DFT results

Zr2Ni2Si3 (Cmcm); r²SCAN; resistivity–mean free path product along the worst axis 66.8 ×10⁻¹⁶ Ω m²
C9H9CuNO2S (P-1); r2SCAN+rVV10; second-order elastic constant C24 0.5 GPa; second-order elastic constant C25 2.0 GPa; second-order elastic constant C26 -0.3 GPa; second-order elastic constant C34 0.8 GPa; second-order elastic constant C35 -4.1 GPa; second-order elastic constant C36 -0.1 GPa
RbNaAg2Br4 (I222); HSE06; theoretical bandgap 2.55 eV
LaNiAgGe2 (I-4m2); r²SCAN; interband ε2 at 3 eV 10; interband ε2 at 5 eV 9.3
BaNiIrGe2 (I-4m2); r²SCAN; theoretical bandgap 0.00 eV
C4H10N16O8 (P-1); r2SCAN+rVV10; second-order elastic constant C45 1.5 GPa; second-order elastic constant C46 0.0 GPa; second-order elastic constant C56 2.1 GPa
AuGe (Fddd); r²SCAN; colour parameter L* 91; a* coordinate in CIELAB color space 0.00; yellowness (b*) 1; chroma (C*ab) 1
LaRu3Ga2 (P6/mmm); r²SCAN; log-log slope of magnetic moment versus volume 1.72; bulk modulus 154 GPa